Relaxed structures from a DFT study of an Al vacancy near the interface of Si3N4 on the polar faces of Al0.25Ga0.75N

They can include metastable forms and reference structures, such as a clean host or a free molecule. Learned potentials proposed many of the starting structures, and made any amorphous part.

A periodic cell (Al39Ga110H42N292Si100, net moment 3 μB), relaxed in HSE06:
583
Lattice="11.0371 11.4701 0 -11.9201 11.4701 0 -0.3003 -0.2072 23.7841" pbc="T T T"
H -4.195 10.319 0.017
H 7.313 10.309 0.013
N 0.037 6.632 0.526
N -1.725 12.675 0.471
N 9.757 12.672 0.471
N -0.403 18.104 0.532
N -2.305 4.411 0.675
N -2.748 15.883 0.677
N 0.751 3.524 0.833
N 2.122 8.901 0.836
N -0.923 9.683 0.815
N -7.174 11.077 0.768
N 4.304 11.078 0.766
N -4.93 13.453 0.8
N 6.551 13.454 0.795
N -8.088 14.185 0.829
N 3.389 14.189 0.827
N 0.308 14.996 0.833
N -5.83 16.498 0.762
N 5.648 16.498 0.762
N 1.682 20.372 0.844
N -1.356 21.153 0.827
N 3.102 5.803 0.941
N -3.174 7.374 0.918
N -6.235 8.043 0.913
N 5.243 8.043 0.91
N 1.191 11.893 0.942
N -3.616 18.845 0.917
N -4.011 10.422 1.003
N 7.476 10.421 1.001
N -10.284 11.887 0.956
N 2.658 17.279 0.962
Ga -3.18 13.973 1.242
Ga 8.303 13.969 1.24
Ga -1.338 7.859 1.331
Al -2.232 10.973 1.314
Al 9.254 10.971 1.319
Ga -1.782 19.33 1.335
Al 0.406 1.68 1.354
Ga -0.527 4.872 1.39
Ga -3.645 5.574 1.44
Ga 1.789 7.045 1.354
Al 0.831 10.195 1.401
Ga -5.384 11.747 1.422
Ga 6.102 11.745 1.411
Ga -8.557 12.365 1.433
Ga 2.917 12.367 1.424
Al -0.04 13.153 1.351
Ga -6.234 14.665 1.397
Ga 5.246 14.662 1.395
Ga -0.971 16.346 1.392
Ga -4.089 17.047 1.444
Ga 1.345 18.523 1.373
Al 0.398 21.661 1.423
Ga 2.58 4.096 1.453
Al 4.761 6.269 1.451
Ga -4.491 8.632 1.542
Ga 6.987 8.633 1.543
Ga -7.578 9.331 1.494
Ga 3.901 9.329 1.488
Ga 2.136 15.567 1.454
Al 4.322 17.74 1.452
N -2.685 2.515 3.249
N -2.255 10.941 3.231
N 9.23 10.939 3.236
N 0.359 1.757 3.27
N -0.515 4.846 3.303
N 1.731 7.103 3.346
N -1.375 7.842 3.292
N 0.851 10.084 3.305
N -0.088 13.23 3.268
N -3.131 13.99 3.251
N -0.959 16.32 3.306
N -1.82 19.313 3.293
N 0.421 21.547 3.329
N 2.574 4.054 3.4
N -3.653 5.547 3.364
N -6.652 6.329 3.373
N 4.817 6.329 3.365
N 6.945 8.621 3.445
N -7.58 9.322 3.419
N 3.889 9.325 3.421
N -5.395 11.677 3.369
N 6.088 11.674 3.357
N -8.426 12.425 3.38
N 3.045 12.427 3.37
N -6.26 14.795 3.355
N 5.219 14.79 3.355
N 2.131 15.526 3.401
N -4.099 17.023 3.367
N 1.29 18.585 3.369
N -4.53 8.614 3.45
Ga -2.276 4.286 3.946
Al 3.042 5.828 3.917
Al 2.131 8.851 3.945
Ga -0.935 9.651 3.925
Ga -10.233 11.917 3.914
Ga 1.241 11.919 3.905
Ga -1.827 12.716 3.937
Ga 9.658 12.713 3.94
Ga -4.925 13.486 3.926
Ga 6.558 13.48 3.921
Al 2.599 17.302 3.915
Ga -1.372 21.117 3.93
Ga 0.804 3.521 3.961
Ga -0.031 6.606 3.987
Ga -3.148 7.342 3.975
Al -6.262 8.079 4.012
Al 5.207 8.084 4.032
Ga -4.028 10.436 3.966
Ga 7.453 10.434 3.967
Ga -7.135 11.144 4.033
Ga 4.34 11.13 4.006
Ga -8.016 14.226 3.986
Ga 3.459 14.225 3.982
Ga 0.358 14.995 3.96
Ga -2.722 15.763 3.95
Al -5.838 16.532 3.979
Al 5.647 16.525 3.972
Ga -0.477 18.081 3.991
Ga -3.597 18.819 3.985
Al 1.698 20.325 3.996
N 2.997 5.829 5.847
N 1.893 8.777 5.813
N 2.559 17.32 5.844
N -1.375 1.226 5.894
N 0.776 3.539 5.918
N -2.225 4.301 5.897
N -5.37 5.044 5.858
N -0.044 6.541 5.939
N -3.143 7.359 5.912
N 5.307 8.018 5.869
N -6.284 8.128 5.892
N -9.311 8.852 5.897
N -0.962 9.657 5.878
N -4.062 10.453 5.918
N 7.44 10.457 5.922
N 4.434 11.399 5.911
N -10.223 11.929 5.889
N 1.241 11.941 5.886
N -1.829 12.7 5.891
N -4.932 13.421 5.899
N 6.567 13.447 5.897
N -8.024 14.213 5.929
N 3.448 14.242 5.926
N 0.33 15.019 5.917
N -2.67 15.771 5.901
N -5.812 16.492 5.863
N -0.466 18.028 5.941
N -3.566 18.831 5.918
N -1.375 21.12 5.882
N -7.11 11.127 5.984
Ga -2.7 2.506 6.512
Ga 2.573 4.04 6.521
Al -0.499 4.79 6.522
Ga -3.603 5.557 6.495
Ga -6.703 6.32 6.512
Ga 4.77 6.321 6.522
Al 1.713 7.039 6.508
Ga -1.365 7.872 6.529
Ga -4.502 8.642 6.503
Ga 6.972 8.649 6.513
Al -7.582 9.363 6.522
Ga -10.642 10.145 6.546
Ga -2.281 10.922 6.542
Ga 9.225 10.913 6.544
Al -5.375 11.681 6.53
Al 6.175 11.704 6.55
Ga -3.164 13.973 6.51
Ga -6.25 14.721 6.532
Ga 5.229 14.73 6.529
Ga 2.121 15.537 6.519
Al -0.941 16.275 6.521
Ga -4.053 17.033 6.494
Al 1.283 18.567 6.489
Ga -1.799 19.342 6.534
Ga 0.391 1.734 6.556
Ga 0.801 10.181 6.564
Ga -8.466 12.43 6.562
Ga 2.971 12.472 6.578
Ga -0.069 13.219 6.554
N -0.485 4.785 8.419
N -3.649 5.551 8.432
N 1.726 7.083 8.387
N -4.532 8.624 8.448
N -7.554 9.326 8.413
N -5.383 11.682 8.435
N 6.115 11.691 8.442
N -0.928 16.26 8.418
N -4.091 17.021 8.434
N 1.288 18.565 8.38
N 0.42 1.698 8.527
N -2.714 2.502 8.455
N 2.613 4.003 8.483
N -6.65 6.314 8.473
N 4.828 6.295 8.482
N -1.371 7.909 8.473
N 6.966 8.625 8.457
N -10.629 10.189 8.52
N 0.837 10.197 8.524
N -2.271 10.915 8.494
N 9.218 10.913 8.497
N -8.495 12.467 8.525
N 2.973 12.483 8.529
N -0.026 13.171 8.526
N -3.163 13.97 8.454
N -6.287 14.744 8.492
N 5.192 14.753 8.489
N 2.168 15.482 8.481
N -1.805 19.38 8.476
N 3.933 9.332 8.638
Ga -2.277 4.309 9.031
Al -5.37 5.033 9.049
Ga -0.044 6.595 9.028
Ga -3.165 7.357 9.015
Al -6.254 8.087 9.027
Al 5.261 8.054 9.018
Ga 4.324 11.175 9.05
Ga -2.721 15.779 9.027
Ga -0.475 18.071 9.026
Ga -3.593 18.824 9.016
Ga -1.386 1.233 9.11
Ga 0.846 3.511 9.132
Ga 3.028 5.807 9.098
Ga 2.119 8.846 9.107
Ga -9.322 8.856 9.109
Ga -4.054 10.406 9.086
Ga 7.437 10.402 9.094
Ga -7.167 11.13 9.064
Ga -1.835 12.706 9.109
Ga -4.938 13.463 9.092
Ga 6.548 13.478 9.095
Al -8.02 14.223 9.104
Al 3.456 14.239 9.105
Ga 0.401 14.987 9.13
Al -5.809 16.491 9.051
Ga 2.582 17.288 9.09
Ga -0.93 9.693 9.193
Al -10.2 11.921 9.167
Al 1.271 11.926 9.176
Ga -1.355 21.161 9.192
N -5.349 4.998 10.944
N -3.135 7.378 10.923
N -6.266 8.082 10.915
N 5.223 8.071 10.916
N -5.788 16.462 10.947
N -0.456 18.108 10.95
N -3.571 18.846 10.926
N -2.282 4.311 10.954
N 2.965 5.837 11.043
N -0.02 6.637 10.95
N -4.049 10.407 11.049
N -7.212 11.043 11.005
N 4.269 11.051 11.002
N -8.016 14.231 11.004
N 3.462 14.236 11.003
N -2.722 15.779 10.951
N 2.525 17.311 11.037
N -1.408 1.293 11.053
N 0.821 3.493 11.128
N -9.3 8.804 11.077
N 2.167 8.801 11.08
N 7.435 10.409 11.055
N -10.232 11.919 11.09
N 1.244 11.921 11.094
N -1.852 12.762 11.052
N -4.88 13.445 11.063
N 6.599 13.451 11.064
N 0.38 14.965 11.127
N -0.924 9.752 11.211
N -1.36 21.222 11.212
Ga -0.509 4.861 11.528
Ga -0.951 16.334 11.526
Al 0.356 1.705 11.647
Al -2.689 2.577 11.579
Ga -3.617 5.617 11.582
Ga -6.695 6.269 11.557
Ga 4.786 6.262 11.559
Ga -1.382 7.896 11.604
Ga -4.495 8.591 11.564
Ga 6.989 8.59 11.566
Al -7.551 9.261 11.6
Al 3.927 9.256 11.577
Ga -5.455 11.634 11.594
Ga 6.029 11.637 11.594
Al -0.09 13.179 11.648
Al -3.133 14.047 11.577
Ga -6.249 14.693 11.63
Ga 5.229 14.699 11.63
Ga -4.057 17.085 11.582
Ga -1.819 19.366 11.605
Al 1.667 7.065 11.679
Ga -8.443 12.433 11.705
Ga 3.033 12.437 11.706
Al 1.228 18.54 11.677
Ga 2.605 4.053 11.784
Ga -2.35 11.026 11.756
Ga 9.136 11.025 11.758
Ga 2.162 15.528 11.783
Ga -10.534 10.114 11.867
Ga 0.939 10.115 11.871
H 0.237 1.506 13.225
H -0.208 12.979 13.226
H -8.211 12.587 13.288
H 3.264 12.591 13.287
N -2.534 2.944 13.384
N -5.824 11.493 13.427
N 5.655 11.497 13.426
N -2.977 14.414 13.383
N -0.683 5.197 13.455
N -3.402 5.764 13.496
N -6.469 6.1 13.455
N 5.01 6.098 13.457
N 1.386 7.154 13.549
N -1.493 7.809 13.496
N -4.504 8.272 13.451
N 6.976 8.273 13.452
N 4.053 8.683 13.544
N -1.124 16.667 13.454
N -3.843 17.235 13.496
N 0.946 18.625 13.549
N -1.933 19.28 13.497
N -7.425 8.685 13.554
N 2.949 4.277 13.66
N -6.349 14.606 13.735
N 5.129 14.608 13.733
N 2.506 15.749 13.659
N -9.907 9.831 13.815
N 1.569 9.831 13.815
N -2.9 11.473 13.808
N 8.58 11.474 13.81
H -0.018 4.532 13.879
Si -2.326 4.563 13.93
H -7.218 9.617 13.944
H 4.259 9.618 13.93
H -5.379 14.861 13.948
H 6.099 14.864 13.947
Si -2.767 16.033 13.93
H -0.459 16.002 13.877
Si -3.088 7.406 14.008
Si -5.994 7.611 14.042
Si 5.484 7.611 14.039
Si -3.529 18.876 14.008
Si -0.22 6.838 14.115
Si -0.66 18.308 14.115
Si -7.371 16.119 14.218
Si 4.106 16.121 14.216
H 0.451 2.649 14.306
Si 2.38 8.346 14.31
H 0.009 14.12 14.306
Si 1.937 19.816 14.314
H -2.161 10.982 14.36
H 9.318 10.982 14.363
Si -4.523 11.194 14.49
Si 6.956 11.195 14.489
Si -6.309 12.823 14.456
Si 5.171 12.825 14.457
Si -3.077 13.196 14.568
Si 8.402 13.196 14.569
N 0.555 3.389 15.009
N 0.113 14.86 15.01
Si 2.174 3.906 15.126
Si -10.58 10.605 15.111
Si 0.898 10.605 15.111
Si 1.732 15.378 15.126
N -4.656 12.86 15.152
N 6.823 12.861 15.152
N -10.391 12.276 15.381
N 1.087 12.277 15.38
N -0.805 10.655 15.531
N -1.246 22.125 15.532
N -2.274 4.316 15.597
N -2.716 15.786 15.596
N -3.02 7.854 15.714
N -8.551 14.216 15.709
N 2.927 14.217 15.707
N -3.461 19.324 15.714
N -1.376 1.839 15.767
N -5.795 7.657 15.753
N 5.683 7.658 15.75
N -4.893 10.181 15.788
N 6.585 10.182 15.787
N -7.259 11.948 15.771
N 4.219 11.949 15.77
N -1.818 13.31 15.766
N -0.392 6.789 15.866
N -7.222 16.309 15.949
N 4.255 16.31 15.948
N -0.833 18.259 15.867
Si -0.861 3.46 16.026
N -8.674 8.049 16.005
N 2.805 8.05 16.002
Si -1.303 14.93 16.026
Si -0.094 0.81 16.137
Si -0.536 12.281 16.136
Si -8.895 12.655 16.145
Si 2.583 12.656 16.143
H -2.437 5.106 16.204
H -2.88 16.576 16.204
N 1.942 5.256 16.253
Si -4.449 8.591 16.29
Si 7.03 8.591 16.288
N 1.5 16.726 16.253
Si -1.678 7.583 16.748
Si -7.11 7.934 16.746
Si 4.368 7.934 16.744
N -10.198 10.023 16.748
N 1.28 10.023 16.748
Si -2.119 19.053 16.748
Si -6.211 10.87 16.777
Si 5.267 10.871 16.776
Si -7.39 14.819 16.844
Si 4.088 14.82 16.843
H -5.509 13.531 16.927
H 5.969 13.533 16.927
Si 0.486 5.753 17.006
Si 0.045 17.223 17.006
Si 3.435 5.399 17.056
Si -0.37 10.201 17.15
Si 2.993 16.87 17.055
Si -0.81 21.671 17.151
Si -8.972 9.164 17.446
Si 2.506 9.164 17.444
N -7.24 9.581 17.376
N 4.238 9.581 17.375
N -0.413 4.217 17.467
N -0.855 15.687 17.468
N -6.234 13.835 17.581
N 5.244 13.836 17.58
H -4.67 6.055 17.696
H -5.112 17.525 17.696
N -1.184 8.917 17.787
N -9.33 12.832 17.789
N 2.147 12.833 17.788
N -1.625 20.387 17.788
N -0.146 0.317 17.86
N -2.08 6.433 17.943
N 4.047 6.709 17.95
N -0.588 11.787 17.859
N -2.521 17.904 17.943
N -4.402 8.773 18.005
N 7.076 8.774 18.003
N -5.08 11.596 18.032
N 6.398 11.597 18.031
N 3.607 18.179 17.951
N 3.492 4.012 18.061
N 3.05 15.483 18.061
H -9.89 12.096 18.191
H 1.587 12.098 18.19
N 0.6 6.751 18.438
N 0.158 18.22 18.439
H -3.18 13.618 18.529
H 8.299 13.618 18.531
Si -3.551 5.997 18.65
Si -4.115 10.366 18.73
Si 7.364 10.366 18.728
Si -3.992 17.468 18.65
Si -9.248 14.206 18.797
Si 2.229 14.207 18.796
Si -1.419 3.895 18.905
Si -1.861 15.366 18.906
N -1.829 2.214 18.977
Si -6.02 12.756 19.01
Si 5.458 12.756 19.009
N -2.271 13.684 18.977
N -3.125 4.434 19.2
Si -0.913 6.518 19.227
N -9.372 8.849 19.183
N 2.106 8.849 19.182
N -3.567 15.905 19.2
Si -1.355 17.988 19.228
Si -1.116 0.688 19.275
Si -1.558 12.159 19.275
N -2.506 10.677 19.351
N 8.973 10.677 19.351
Si -1.375 9.302 19.486
Si -1.816 20.772 19.487
Si -4.981 8.13 19.568
Si 6.498 8.13 19.566
Si 4.27 6.284 19.67
Si 3.828 17.755 19.671
N 1.3 3.035 19.825
Si 1.599 7.269 19.784
N -6.942 11.41 19.81
N 4.535 11.412 19.808
N 0.857 14.507 19.825
Si 1.158 18.74 19.786
N -0.548 4.983 19.931
N -0.991 16.454 19.932
N -8.105 13.769 19.979
N 3.371 13.77 19.978
N -6.5 16.381 20.027
N 4.979 16.382 20.027
N 2.56 5.866 20.124
N -3.984 6.866 20.1
N -6.587 7.931 20.119
N 4.891 7.931 20.118
N 2.118 17.336 20.125
N -4.426 18.337 20.099
N -1.586 7.779 20.168
N -4.842 9.758 20.169
N 6.636 9.759 20.167
N -5.525 13.96 20.224
N 5.953 13.96 20.223
N -2.027 19.25 20.169
Si -4.376 4.06 20.294
Si -4.818 15.53 20.294
N -0.029 9.894 20.435
Si -9.762 10.067 20.422
Si 1.715 10.068 20.42
N -9.783 11.793 20.358
N 1.694 11.795 20.357
N -0.47 21.364 20.436
Si 1.124 4.663 20.467
Si 0.682 16.134 20.468
Si 4.781 9.746 20.648
Si -7.027 14.843 20.612
Si 4.451 14.843 20.611
Si -6.697 9.746 20.651
Si -8.15 12.207 20.653
Si 3.327 12.208 20.652
Si 1.127 1.603 20.905
Si 0.684 13.075 20.904
N -0.491 0.938 20.997
H -0.387 10.706 20.951
N -0.934 12.41 20.997
H -0.827 22.176 20.952
Si -2.79 7.377 21.318
H 0.146 8.224 21.345
Si -3.232 18.849 21.319
H -0.295 19.695 21.348
N 0.692 7.365 21.396
N 0.251 18.836 21.398
N -8.34 9.893 21.517
N 3.137 9.894 21.514
Si -4.219 10.094 21.767
Si 7.259 10.096 21.764
N -4.134 4.326 22.032
N -3.548 11.748 22.019
N 7.931 11.749 22.017
N -4.576 15.797 22.033
N 0.77 4.83 22.18
N -1.939 6.031 22.209
N -3.281 8.744 22.174
N 8.195 8.746 22.173
N 5.528 10.154 22.25
N 0.329 16.303 22.181
N -2.379 17.503 22.212
N -5.949 10.152 22.253
H -4.353 12.296 22.337
H 7.126 12.299 22.332
N -7.854 12.413 22.331
N 3.622 12.414 22.329
N -7.414 15.116 22.267
N 4.064 15.117 22.266
Si -1.669 1.256 22.376
N 1.666 2.299 22.393
N -1.373 3.035 22.381
H -6.017 6.141 22.393
H 5.461 6.141 22.393
Si -2.111 12.728 22.376
N 1.223 13.772 22.392
N -1.815 14.507 22.381
Si -0.173 6.239 22.488
Si -0.613 17.712 22.492
Si -2.524 4.406 22.686
Si -2.966 15.879 22.688
Si -7.428 10.831 22.803
Si 4.049 10.832 22.8
Si -6.16 16.222 22.793
Si 5.319 16.221 22.791
Si 0.366 3.351 22.894
Si -8.5 13.885 22.894
Si 2.977 13.887 22.891
Si -0.077 14.823 22.894
H 1.896 8.684 23.601
H -1.284 9.453 23.578
H 1.45 20.154 23.608
H -1.704 20.928 23.589
H -3.527 7.329 23.693
H -6.505 7.887 23.678
H 4.973 7.887 23.676
H -3.969 18.799 23.692
